{"compound": "ordered Hf0.5Ti0.5O2", "space_group": "C2/m", "system": "(100) face, 12.2 Å film", "method": "MACE-MPA-0 (machine-learned potential)", "surface energy γ [J/m2]": 1.46}
{"compound": "ilmenite NiTiO3", "space_group": "R-3", "system": "(0001) surface, 18.4 Å film", "method": "PBEsol+U", "remark": "doubtful: it includes the strain energy of another functional's geometry", "surface energy γ [J/m2]": 2.04}
{"compound": "L10 CoNi", "space_group": "P4/mmm", "system": "(110) face, 8.6 Å film", "method": "MACE-MPA-0 (machine-learned potential)", "surface energy γ [J/m2]": 2.45}
{"compound": "B2NP", "space_group": "R3m", "system": "(11-20) face, 8.7 Å film", "method": "DFT-PBEsol", "surface energy γ [J/m2]": 0.61}